Relaxed structures from a DFT study of Mn substituting for Si at the coincidence interface of tetragonal MoSi2(110) with Ta-terminated WC-type TaN(0001)

They can include metastable forms and reference structures, such as a clean host or a free molecule. Learned potentials proposed many of the starting structures, and made any amorphous part.

A periodic cell (MnMo24N27Si47Ta36, net moment 4.5 μB), relaxed in r2SCAN with the first 30 atoms held:
135
Lattice="9.0347 0 0 4.4959 7.8367 0 -0.1181 0.2051 24.6637" pbc="T T T"
Si 6.396 1.415 0.064
Si 6.456 6.654 0.063
N 3.025 5.264 20.648
N 9.002 5.301 20.585
N 1.533 2.676 20.651
N 4.552 2.669 20.668
N 7.564 2.652 20.658
N 6.036 5.262 20.691
N 4.522 7.891 20.704
N 7.547 7.896 20.689
N 10.575 7.888 20.663
Ta 10.449 4.485 22.004
Ta 9.118 1.787 22.111
Ta 3.07 1.867 22.112
Ta 4.491 4.326 22.139
Ta 7.537 4.374 22.051
Ta 9.072 7.039 22.062
Ta 12.073 6.965 22.113
Ta 6.097 1.79 22.206
Ta 6.049 6.993 22.217
Si 8.618 5.545 24.273
Si 1.763 1.58 24.407
Si 4.114 2.877 24.397
Si 8.509 3.006 24.384
Si 4.082 5.661 24.409
Si 10.723 6.897 24.375
Mo 4.014 0.326 24.519
Mo 8.524 0.362 24.508
Mo 10.94 4.186 24.495
Mo 6.291 4.3 24.497
Si 9.829 3.396 2.034
Mo 9.808 5.995 2.046
Si 0.77 0.785 2.078
Si 5.266 0.763 2.146
Mo 3.038 2.077 2.077
Mo 7.562 2.105 2.085
Si 5.291 3.403 2.077
Si 3.029 4.691 2.058
Si 7.549 4.7 2.069
Mo 5.27 6.004 2.097
Si 7.56 7.321 2.148
Si 12.053 7.314 2.078
Mo 8.687 0.128 4.334
Si 1.918 1.443 4.349
Si 4.139 2.727 4.348
Mo 6.417 4.041 4.342
Mo 10.934 4.04 4.333
Si 8.686 5.347 4.332
Si 10.919 6.642 4.327
Mo 4.167 0.12 4.354
Si 6.441 1.439 4.364
Si 8.679 2.732 4.367
Si 4.158 5.352 4.366
Si 6.392 6.648 4.373
Mo 9.825 6.017 6.535
Si 0.773 0.769 6.609
Si 5.276 0.77 6.634
Mo 3.026 2.07 6.613
Mo 7.549 2.063 6.606
Si 5.284 3.381 6.608
Si 3.013 4.674 6.624
Si 7.513 4.671 6.61
Mo 5.272 6 6.608
Si 12.067 7.308 6.601
Si 9.808 3.41 6.653
Si 7.556 7.292 6.662
Mn 8.655 5.335 8.776
Si 10.841 6.598 8.822
Mo 8.686 0.107 8.873
Mo 4.146 0.181 8.934
Si 1.897 1.429 8.933
Si 6.415 1.403 8.886
Si 4.139 2.728 8.922
Si 8.648 2.736 8.905
Mo 6.344 3.982 8.87
Mo 10.968 4.007 8.896
Si 4.146 5.337 8.886
Si 6.411 6.617 8.912
Si 7.562 4.717 10.845
Si 12.001 7.265 10.89
Mo 7.541 2.007 11.142
Si 0.778 0.686 11.227
Si 5.274 0.685 11.243
Mo 3.004 2.193 11.157
Si 5.38 3.363 11.22
Si 9.722 3.4 11.207
Si 2.997 4.761 11.224
Mo 5.291 5.956 11.151
Mo 9.785 5.97 11.166
Si 7.559 7.304 11.298
Ta 7.538 4.442 13.383
Ta 12.094 7.092 13.419
Ta 6.014 1.836 13.514
Ta 9.097 1.848 13.51
Ta 4.451 4.417 13.487
Ta 10.638 4.409 13.515
Ta 3.058 1.695 13.647
Ta 9.073 7.05 13.564
Ta 6.019 7.055 13.56
N 7.558 2.676 14.915
N 6.03 5.298 14.925
N 9.066 5.295 14.932
N 1.539 2.68 14.981
N 4.543 2.688 14.986
N 3.041 5.292 14.957
N 7.539 7.849 15.046
N 4.529 7.919 14.968
N 10.566 7.924 14.963
Ta 7.549 4.416 16.339
Ta 3.041 1.796 16.417
Ta 6.054 1.81 16.382
Ta 9.064 1.81 16.379
Ta 4.541 4.419 16.373
Ta 10.561 4.418 16.366
Ta 6.035 7.021 16.405
Ta 9.052 7.021 16.393
Ta 12.064 7.037 16.362
N 1.529 2.671 17.815
N 4.552 2.672 17.829
N 7.552 2.672 17.804
N 3.034 5.292 17.8
N 6.04 5.284 17.811
N 9.045 5.28 17.79
N 4.526 7.894 17.82
N 7.533 7.891 17.837
N 10.562 7.902 17.813
Ta 9.066 1.796 19.246
Ta 7.54 4.412 19.216
Ta 10.553 4.414 19.214
Ta 9.043 7.028 19.232
Ta 12.063 7.019 19.244
Ta 3.039 1.796 19.263
Ta 6.059 1.795 19.262
Ta 4.537 4.411 19.253
Ta 6.034 7.022 19.279

A slab (MnMo24N27Si47Ta36, net moment 0.3 μB), relaxed in r2SCAN with the first 30 atoms held:
135
Lattice="9.0347 0 0 4.4959 7.8367 0 0 0 35.28" pbc="T T F"
N 6.079 0.051 13.647
N 7.564 2.652 13.641
N 10.568 2.676 13.634
N 3.025 5.264 13.631
N 9.002 5.301 13.569
N 3.051 0.059 13.673
N 9.061 0.054 13.688
N 4.552 2.669 13.652
N 6.036 5.262 13.674
Ta 7.537 4.374 15.035
Ta 10.449 4.485 14.988
Ta 9.072 7.039 15.046
Ta 9.118 1.787 15.095
Ta 3.07 1.867 15.096
Ta 4.491 4.326 15.123
Ta 12.073 6.965 15.097
Ta 6.097 1.79 15.19
Ta 6.049 6.993 15.201
Si 8.618 5.545 17.257
Si 1.763 1.58 17.391
Si 4.114 2.877 17.381
Si 8.509 3.006 17.367
Si 4.082 5.661 17.393
Si 10.723 6.897 17.359
Mo 4.014 0.326 17.503
Mo 8.524 0.362 17.492
Mo 10.94 4.186 17.479
Mo 6.291 4.3 17.481
Si 6.278 1.62 17.712
Si 6.337 6.859 17.71
Ta 3.038 1.795 6.507
Ta 6.049 1.796 6.507
Ta 9.061 1.794 6.506
Ta 4.537 4.408 6.507
Ta 7.546 4.407 6.503
Ta 10.56 4.407 6.5
Ta 6.034 7.02 6.509
Ta 9.046 7.021 6.503
Ta 12.059 7.02 6.506
N 0.031 0.053 7.975
N 3.039 0.054 7.974
N 6.054 0.055 7.971
N 1.529 2.663 7.97
N 4.541 2.665 7.975
N 7.552 2.664 7.971
N 3.03 5.279 7.97
N 6.037 5.28 7.973
N 9.05 5.279 7.965
Ta 10.559 4.407 9.349
Ta 3.037 1.794 9.363
Ta 6.049 1.794 9.364
Ta 9.06 1.793 9.361
Ta 4.535 4.407 9.363
Ta 7.545 4.407 9.353
Ta 6.033 7.02 9.369
Ta 9.045 7.021 9.354
Ta 12.058 7.02 9.361
N 0.035 0.051 10.81
N 3.034 0.054 10.807
N 6.056 0.059 10.802
N 1.53 2.661 10.796
N 4.545 2.662 10.811
N 7.548 2.659 10.801
N 3.031 5.278 10.796
N 6.034 5.284 10.806
N 9.046 5.28 10.782
Ta 3.037 1.793 12.238
Ta 6.055 1.791 12.248
Ta 9.066 1.792 12.231
Ta 4.535 4.407 12.24
Ta 7.538 4.409 12.208
Ta 10.551 4.409 12.199
Ta 9.039 7.026 12.212
Ta 12.061 7.015 12.232
Ta 6.034 7.02 12.259
Si 0.653 0.995 19.724
Mo 2.922 2.288 19.723
Mo 7.447 2.315 19.73
Si 5.175 3.614 19.726
Si 9.711 3.607 19.681
Si 2.914 4.903 19.704
Si 7.435 4.912 19.718
Mo 5.152 6.217 19.744
Mo 9.691 6.206 19.697
Si 11.934 7.523 19.731
Si 5.151 0.975 19.792
Si 7.443 7.531 19.794
Mo 4.054 0.334 21.998
Mo 8.566 0.341 21.985
Si 1.8 1.656 21.992
Si 6.322 1.655 22.012
Si 4.031 2.947 21.994
Si 8.561 2.95 22.007
Mo 6.303 4.26 21.983
Mo 10.818 4.259 21.976
Si 4.044 5.567 22.015
Si 8.572 5.565 21.995
Si 6.279 6.862 22.014
Si 10.799 6.856 21.991
Mo 2.918 2.298 24.24
Mo 7.438 2.3 24.242
Mo 9.684 6.215 24.242
Si 0.659 0.988 24.268
Si 5.17 0.985 24.284
Si 5.182 3.609 24.262
Si 9.7 3.609 24.257
Si 2.9 4.904 24.258
Si 7.423 4.909 24.267
Mo 5.169 6.218 24.251
Si 7.429 7.526 24.281
Si 11.947 7.527 24.262
Mo 4.067 0.347 26.489
Mo 8.566 0.341 26.491
Si 6.313 1.648 26.549
Si 4.029 2.946 26.54
Si 8.551 2.944 26.527
Mo 6.301 4.252 26.491
Mo 10.819 4.257 26.477
Si 4.054 5.572 26.528
Si 10.798 6.857 26.54
Si 1.811 1.636 26.565
Si 8.558 5.585 26.565
Si 6.289 6.867 26.593
Mo 2.903 2.333 28.706
Mo 7.432 2.295 28.675
Si 9.689 3.603 28.738
Si 2.883 4.894 28.731
Mo 5.139 6.2 28.706
Mo 9.707 6.185 28.707
Si 0.64 0.973 28.81
Si 5.119 0.956 28.826
Si 5.209 3.599 28.752
Si 7.401 4.899 28.81
Si 11.951 7.555 28.753
Mn 7.411 7.516 29.045

A slab (MnMo24N27Si47Ta36, net moment 3.7 μB), relaxed in r2SCAN with the first 30 atoms held:
135
Lattice="9.0347 0 0 4.4959 7.8367 0 0 0 35.28" pbc="T T F"
N 6.079 0.051 13.647
N 7.564 2.652 13.641
N 10.568 2.676 13.634
N 3.025 5.264 13.631
N 9.002 5.301 13.569
N 3.051 0.059 13.673
N 9.061 0.054 13.688
N 4.552 2.669 13.652
N 6.036 5.262 13.674
Ta 7.537 4.374 15.035
Ta 10.449 4.485 14.988
Ta 9.072 7.039 15.046
Ta 9.118 1.787 15.095
Ta 3.07 1.867 15.096
Ta 4.491 4.326 15.123
Ta 12.073 6.965 15.097
Ta 6.097 1.79 15.19
Ta 6.049 6.993 15.201
Si 8.618 5.545 17.257
Si 1.763 1.58 17.391
Si 4.114 2.877 17.381
Si 8.509 3.006 17.367
Si 4.082 5.661 17.393
Si 10.723 6.897 17.359
Mo 4.014 0.326 17.503
Mo 8.524 0.362 17.492
Mo 10.94 4.186 17.479
Mo 6.291 4.3 17.481
Si 6.278 1.62 17.712
Si 6.337 6.859 17.71
Ta 3.038 1.795 6.507
Ta 6.049 1.796 6.507
Ta 9.061 1.794 6.506
Ta 4.537 4.408 6.507
Ta 7.546 4.407 6.503
Ta 10.56 4.407 6.5
Ta 6.034 7.02 6.509
Ta 9.046 7.021 6.503
Ta 12.059 7.02 6.506
N 0.031 0.053 7.975
N 3.039 0.054 7.973
N 6.055 0.055 7.971
N 1.529 2.663 7.97
N 4.541 2.665 7.975
N 7.552 2.664 7.971
N 3.03 5.279 7.97
N 6.037 5.28 7.973
N 9.05 5.279 7.965
Ta 10.559 4.407 9.349
Ta 3.037 1.794 9.363
Ta 6.049 1.794 9.364
Ta 9.06 1.793 9.361
Ta 4.535 4.407 9.363
Ta 7.545 4.407 9.353
Ta 6.033 7.02 9.369
Ta 9.045 7.021 9.354
Ta 12.058 7.02 9.361
N 0.035 0.051 10.81
N 3.034 0.053 10.807
N 6.056 0.059 10.802
N 1.53 2.661 10.796
N 4.545 2.662 10.811
N 7.548 2.659 10.801
N 3.031 5.278 10.796
N 6.034 5.284 10.806
N 9.046 5.28 10.782
Ta 3.037 1.793 12.238
Ta 6.056 1.791 12.248
Ta 9.066 1.792 12.231
Ta 4.535 4.407 12.239
Ta 7.538 4.409 12.208
Ta 10.551 4.409 12.199
Ta 9.039 7.026 12.212
Ta 12.061 7.015 12.232
Ta 6.034 7.02 12.259
Si 0.653 0.996 19.725
Mo 2.923 2.287 19.722
Mo 7.448 2.316 19.728
Si 5.176 3.614 19.727
Si 9.711 3.607 19.682
Si 2.914 4.903 19.703
Si 7.436 4.913 19.719
Mo 5.153 6.217 19.742
Mo 9.692 6.207 19.696
Si 11.935 7.524 19.732
Si 5.152 0.976 19.795
Si 7.444 7.532 19.795
Mo 4.055 0.335 22.003
Mo 8.566 0.344 21.982
Si 1.798 1.657 21.995
Si 6.327 1.658 22.013
Si 4.032 2.949 21.991
Si 8.562 2.951 22.009
Mo 6.306 4.258 21.98
Mo 10.817 4.258 21.972
Si 4.042 5.567 22.007
Si 8.571 5.563 21.999
Si 6.28 6.864 22.014
Si 10.801 6.856 21.988
Mo 2.918 2.309 24.239
Mo 7.442 2.303 24.247
Mo 5.145 6.205 24.217
Mo 9.693 6.211 24.241
Si 0.666 0.969 24.286
Si 5.178 0.99 24.269
Si 5.182 3.607 24.259
Si 9.7 3.609 24.259
Si 2.901 4.904 24.26
Si 7.41 4.924 24.286
Si 7.429 7.527 24.301
Si 11.944 7.529 24.259
Mo 4.102 0.368 26.513
Mo 8.526 0.361 26.504
Si 1.824 1.639 26.542
Si 6.325 1.655 26.544
Si 4.033 2.948 26.546
Si 8.556 2.947 26.546
Mo 6.298 4.208 26.504
Mo 10.83 4.264 26.505
Si 4.093 5.595 26.537
Si 8.567 5.596 26.542
Si 10.802 6.86 26.546
Mn 6.314 6.881 26.569
Si 0.651 0.952 28.739
Mo 2.917 2.31 28.71
Mo 7.447 2.305 28.712
Si 7.388 4.92 28.739
Mo 5.136 6.199 28.747
Mo 9.693 6.21 28.71
Si 5.161 0.981 28.784
Si 5.21 3.606 28.779
Si 9.715 3.618 28.777
Si 2.875 4.889 28.768
Si 7.449 7.538 28.762
Si 11.959 7.553 28.779

A slab (MnMo24N27Si47Ta36, net moment 3.5 μB), relaxed in r2SCAN with the first 30 atoms held:
135
Lattice="9.0347 0 0 4.4959 7.8367 0 0 0 35.28" pbc="T T F"
N 6.079 0.051 13.647
N 7.564 2.652 13.641
N 10.568 2.676 13.634
N 3.025 5.264 13.631
N 9.002 5.301 13.569
N 3.051 0.059 13.673
N 9.061 0.054 13.688
N 4.552 2.669 13.652
N 6.036 5.262 13.674
Ta 7.537 4.374 15.035
Ta 10.449 4.485 14.988
Ta 9.072 7.039 15.046
Ta 9.118 1.787 15.095
Ta 3.07 1.867 15.096
Ta 4.491 4.326 15.123
Ta 12.073 6.965 15.097
Ta 6.097 1.79 15.19
Ta 6.049 6.993 15.201
Si 8.618 5.545 17.257
Si 1.763 1.58 17.391
Si 4.114 2.877 17.381
Si 8.509 3.006 17.367
Si 4.082 5.661 17.393
Si 10.723 6.897 17.359
Mo 4.014 0.326 17.503
Mo 8.524 0.362 17.492
Mo 10.94 4.186 17.479
Mo 6.291 4.3 17.481
Si 6.278 1.62 17.712
Si 6.337 6.859 17.71
Mn 9.043 3.526 4.398
Ta 3.051 1.787 6.495
Ta 6.037 1.789 6.494
Ta 9.06 1.753 6.516
Ta 4.536 4.414 6.508
Ta 7.51 4.428 6.512
Ta 10.594 4.427 6.508
Ta 6.028 7.016 6.51
Ta 9.046 7.036 6.491
Ta 12.064 7.016 6.507
N 0.031 0.036 7.978
N 3.042 0.056 7.965
N 6.051 0.056 7.962
N 1.537 2.659 7.958
N 4.541 2.662 7.966
N 7.543 2.659 7.959
N 3.043 5.287 7.973
N 6.023 5.288 7.976
N 9.05 5.288 7.953
Ta 10.557 4.406 9.35
Ta 3.037 1.795 9.361
Ta 6.049 1.795 9.363
Ta 9.06 1.796 9.361
Ta 4.536 4.405 9.367
Ta 7.547 4.406 9.354
Ta 6.034 7.021 9.373
Ta 9.045 7.02 9.353
Ta 12.056 7.021 9.366
N 0.035 0.051 10.81
N 3.036 0.054 10.806
N 6.055 0.06 10.801
N 1.53 2.662 10.794
N 4.545 2.661 10.81
N 7.548 2.659 10.799
N 3.03 5.278 10.796
N 6.034 5.284 10.806
N 9.047 5.28 10.78
Ta 3.037 1.793 12.238
Ta 6.055 1.791 12.247
Ta 9.066 1.792 12.231
Ta 4.535 4.407 12.24
Ta 7.538 4.409 12.208
Ta 10.551 4.409 12.199
Ta 9.04 7.026 12.212
Ta 12.061 7.015 12.233
Ta 6.034 7.02 12.26
Si 0.653 0.996 19.724
Mo 2.922 2.288 19.721
Mo 7.447 2.316 19.729
Si 5.175 3.614 19.727
Si 9.711 3.608 19.682
Si 2.914 4.904 19.705
Si 7.436 4.913 19.718
Mo 5.152 6.217 19.743
Mo 9.691 6.206 19.695
Si 11.934 7.523 19.732
Si 5.152 0.976 19.791
Si 7.442 7.531 19.794
Mo 4.054 0.334 21.994
Mo 8.566 0.34 21.984
Si 1.8 1.656 21.993
Si 6.322 1.655 22.01
Si 4.031 2.947 21.994
Si 8.563 2.951 22.006
Mo 6.302 4.26 21.982
Mo 10.819 4.26 21.973
Si 4.043 5.567 22.017
Si 8.572 5.564 21.997
Si 6.278 6.862 22.014
Si 10.798 6.856 21.992
Mo 2.913 2.304 24.237
Mo 7.44 2.301 24.232
Mo 9.686 6.209 24.239
Si 0.661 0.99 24.271
Si 5.167 0.983 24.286
Si 5.18 3.609 24.259
Si 9.704 3.612 24.262
Si 2.901 4.904 24.268
Si 7.426 4.909 24.27
Mo 5.169 6.219 24.255
Si 7.428 7.526 24.268
Si 11.944 7.526 24.258
Mo 8.563 0.342 26.483
Mo 4.078 0.354 26.454
Si 6.314 1.648 26.515
Si 4.024 2.941 26.55
Si 8.56 2.95 26.519
Mo 6.3 4.25 26.483
Mo 10.82 4.258 26.496
Si 1.82 1.622 26.577
Si 4.064 5.578 26.551
Si 8.55 5.6 26.577
Si 6.298 6.872 26.59
Si 10.791 6.856 26.55
Mo 7.417 2.287 28.642
Si 5.158 0.979 28.718
Mo 2.895 2.312 28.72
Si 5.209 3.596 28.749
Si 2.898 4.903 28.735
Mo 5.175 6.222 28.709
Mo 9.684 6.189 28.72
Si 11.949 7.558 28.749
Si 0.605 1.007 28.783
Si 9.664 3.589 28.751
Si 7.412 4.853 28.784

A slab (MnMo24N27Si47Ta36, net moment 3.4 μB), relaxed in r2SCAN with the first 30 atoms held:
135
Lattice="9.0347 0 0 4.4959 7.8367 0 0 0 35.28" pbc="T T F"
N 6.079 0.051 13.647
N 7.564 2.652 13.641
N 10.568 2.676 13.634
N 3.025 5.264 13.631
N 9.002 5.301 13.569
N 3.051 0.059 13.673
N 9.061 0.054 13.688
N 4.552 2.669 13.652
N 6.036 5.262 13.674
Ta 7.537 4.374 15.035
Ta 10.449 4.485 14.988
Ta 9.072 7.039 15.046
Ta 9.118 1.787 15.095
Ta 3.07 1.867 15.096
Ta 4.491 4.326 15.123
Ta 12.073 6.965 15.097
Ta 6.097 1.79 15.19
Ta 6.049 6.993 15.201
Si 8.618 5.545 17.257
Si 1.763 1.58 17.391
Si 4.114 2.877 17.381
Si 8.509 3.006 17.367
Si 4.082 5.661 17.393
Si 10.723 6.897 17.359
Mo 4.014 0.326 17.503
Mo 8.524 0.362 17.492
Mo 10.94 4.186 17.479
Mo 6.291 4.3 17.481
Si 6.278 1.62 17.712
Si 6.337 6.859 17.71
Mn 0.056 0.06 4.368
Ta 3.035 1.794 6.494
Ta 6.049 1.795 6.494
Ta 9.058 1.82 6.511
Ta 4.536 4.408 6.494
Ta 7.549 4.409 6.504
Ta 10.556 4.409 6.501
Ta 6.056 7.005 6.515
Ta 9.046 7.017 6.504
Ta 12.038 7.009 6.508
N 0.03 0.053 7.966
N 3.052 0.059 7.973
N 6.041 0.059 7.97
N 1.539 2.673 7.969
N 4.54 2.665 7.955
N 7.54 2.673 7.971
N 3.027 5.265 7.969
N 6.039 5.266 7.973
N 9.05 5.279 7.966
Ta 3.037 1.795 9.36
Ta 6.048 1.795 9.361
Ta 9.06 1.793 9.36
Ta 4.535 4.406 9.36
Ta 7.544 4.406 9.358
Ta 10.559 4.407 9.353
Ta 6.032 7.02 9.368
Ta 9.045 7.022 9.359
Ta 12.059 7.02 9.36
N 0.034 0.051 10.808
N 3.034 0.054 10.807
N 6.057 0.06 10.802
N 1.53 2.661 10.796
N 4.545 2.662 10.808
N 7.548 2.658 10.801
N 3.031 5.279 10.796
N 6.033 5.284 10.806
N 9.046 5.28 10.785
Ta 3.037 1.793 12.237
Ta 6.055 1.791 12.246
Ta 9.066 1.792 12.23
Ta 4.535 4.407 12.239
Ta 7.538 4.409 12.209
Ta 10.551 4.409 12.2
Ta 9.039 7.026 12.213
Ta 12.061 7.015 12.231
Ta 6.034 7.02 12.259
Si 0.655 0.997 19.724
Mo 2.924 2.289 19.721
Mo 7.449 2.317 19.729
Si 5.177 3.615 19.727
Si 9.713 3.609 19.682
Si 2.916 4.905 19.704
Si 7.438 4.914 19.717
Mo 5.154 6.218 19.743
Mo 9.694 6.208 19.696
Si 11.936 7.524 19.732
Si 5.154 0.977 19.791
Si 7.444 7.532 19.794
Mo 4.058 0.337 21.994
Mo 8.571 0.343 21.984
Si 1.804 1.659 21.994
Si 6.326 1.658 22.011
Si 4.035 2.95 21.994
Si 8.568 2.954 22.005
Mo 6.307 4.264 21.982
Mo 10.824 4.263 21.973
Si 4.048 5.57 22.017
Si 8.577 5.567 21.997
Si 6.282 6.865 22.014
Si 10.803 6.859 21.992
Mo 2.92 2.308 24.237
Mo 7.447 2.306 24.232
Mo 9.693 6.213 24.239
Si 0.668 0.995 24.271
Si 5.174 0.988 24.286
Si 5.187 3.613 24.259
Si 9.711 3.616 24.262
Si 2.907 4.908 24.268
Si 7.433 4.914 24.27
Mo 5.176 6.223 24.255
Si 7.435 7.53 24.269
Si 11.951 7.53 24.259
Mo 8.572 0.348 26.483
Mo 4.088 0.36 26.454
Si 6.323 1.654 26.515
Si 4.034 2.946 26.55
Si 8.569 2.955 26.519
Mo 6.31 4.255 26.483
Mo 10.829 4.264 26.496
Si 1.829 1.628 26.577
Si 4.073 5.584 26.551
Si 8.56 5.606 26.577
Si 6.308 6.878 26.59
Si 10.8 6.862 26.55
Mo 7.427 2.294 28.642
Si 5.168 0.985 28.718
Mo 2.905 2.318 28.72
Si 5.219 3.602 28.749
Si 2.907 4.909 28.735
Mo 5.185 6.228 28.709
Mo 9.694 6.195 28.72
Si 11.959 7.564 28.75
Si 0.615 1.012 28.784
Si 9.674 3.595 28.752
Si 7.422 4.859 28.784

A slab (MnMo24N27Si47Ta36, net moment 3.5 μB), relaxed in r2SCAN with the first 30 atoms held:
135
Lattice="9.0347 0 0 4.4959 7.8367 0 0 0 35.28" pbc="T T F"
N 6.079 0.051 13.647
N 7.564 2.652 13.641
N 10.568 2.676 13.634
N 3.025 5.264 13.631
N 9.002 5.301 13.569
N 3.051 0.059 13.673
N 9.061 0.054 13.688
N 4.552 2.669 13.652
N 6.036 5.262 13.674
Ta 7.537 4.374 15.035
Ta 10.449 4.485 14.988
Ta 9.072 7.039 15.046
Ta 9.118 1.787 15.095
Ta 3.07 1.867 15.096
Ta 4.491 4.326 15.123
Ta 12.073 6.965 15.097
Ta 6.097 1.79 15.19
Ta 6.049 6.993 15.201
Si 8.618 5.545 17.257
Si 1.763 1.58 17.391
Si 4.114 2.877 17.381
Si 8.509 3.006 17.367
Si 4.082 5.661 17.393
Si 10.723 6.897 17.359
Mo 4.014 0.326 17.503
Mo 8.524 0.362 17.492
Mo 10.94 4.186 17.479
Mo 6.291 4.3 17.481
Si 6.278 1.62 17.712
Si 6.337 6.859 17.71
Mn 7.531 6.152 4.399
Ta 3.038 1.811 6.495
Ta 6.055 1.792 6.508
Ta 9.054 1.791 6.507
Ta 4.524 4.401 6.494
Ta 7.546 4.367 6.511
Ta 10.573 4.4 6.488
Ta 5.998 7.041 6.519
Ta 9.08 7.041 6.512
Ta 12.058 7.028 6.507
N 3.039 0.064 7.961
N 6.068 0.063 7.974
N 9.051 0.062 7.978
N 7.552 2.648 7.974
N 1.532 2.666 7.961
N 4.537 2.668 7.965
N 3.029 5.275 7.961
N 6.029 5.276 7.961
N 9.057 5.274 7.952
Ta 10.558 4.408 9.348
Ta 3.037 1.795 9.361
Ta 6.047 1.796 9.368
Ta 9.061 1.795 9.365
Ta 4.536 4.408 9.361
Ta 7.545 4.41 9.354
Ta 6.035 7.019 9.369
Ta 9.043 7.02 9.355
Ta 12.058 7.019 9.366
N 0.035 0.051 10.81
N 3.035 0.054 10.804
N 6.056 0.059 10.802
N 1.531 2.662 10.795
N 4.544 2.663 10.81
N 7.548 2.66 10.801
N 3.031 5.277 10.795
N 6.034 5.284 10.803
N 9.046 5.281 10.78
Ta 3.037 1.793 12.238
Ta 6.055 1.792 12.248
Ta 9.066 1.792 12.232
Ta 4.535 4.407 12.239
Ta 7.538 4.409 12.208
Ta 10.551 4.409 12.199
Ta 9.04 7.026 12.212
Ta 12.061 7.015 12.233
Ta 6.034 7.02 12.259
Si 0.653 0.996 19.724
Mo 2.922 2.288 19.721
Mo 7.447 2.316 19.729
Si 5.175 3.614 19.727
Si 9.711 3.608 19.682
Si 2.914 4.904 19.705
Si 7.436 4.913 19.718
Mo 5.152 6.217 19.743
Mo 9.691 6.207 19.695
Si 11.934 7.523 19.732
Si 5.152 0.976 19.791
Si 7.442 7.531 19.794
Mo 4.054 0.334 21.994
Mo 8.567 0.34 21.984
Si 1.8 1.657 21.993
Si 6.322 1.655 22.011
Si 4.031 2.947 21.994
Si 8.563 2.952 22.006
Mo 6.303 4.261 21.982
Mo 10.819 4.26 21.973
Si 4.043 5.567 22.017
Si 8.572 5.565 21.997
Si 6.278 6.862 22.014
Si 10.799 6.856 21.991
Mo 2.914 2.304 24.237
Mo 7.441 2.302 24.232
Mo 9.687 6.209 24.238
Si 0.662 0.991 24.271
Si 5.168 0.984 24.286
Si 5.181 3.609 24.259
Si 9.705 3.612 24.262
Si 2.901 4.904 24.268
Si 7.426 4.91 24.27
Mo 5.17 6.219 24.255
Si 7.429 7.527 24.269
Si 11.945 7.526 24.258
Mo 8.564 0.343 26.483
Mo 4.08 0.354 26.453
Si 6.315 1.649 26.515
Si 4.026 2.941 26.55
Si 8.561 2.95 26.519
Mo 6.301 4.25 26.483
Mo 10.821 4.259 26.496
Si 1.821 1.622 26.577
Si 4.065 5.579 26.551
Si 8.552 5.601 26.577
Si 6.3 6.873 26.59
Si 10.792 6.856 26.55
Mo 7.418 2.288 28.642
Si 5.159 0.979 28.718
Mo 2.896 2.312 28.719
Si 5.21 3.597 28.749
Si 2.899 4.903 28.735
Mo 5.176 6.222 28.709
Mo 9.684 6.19 28.719
Si 11.95 7.558 28.75
Si 0.606 1.007 28.784
Si 9.665 3.589 28.752
Si 7.413 4.853 28.784
